1. Hf(NMe2)4 adsorbed on bare Pd(111), coverage 0.95 per nm², intact: vdW-DF2 d_min(Hf_ads-Pd_surf) 2.89 angstrom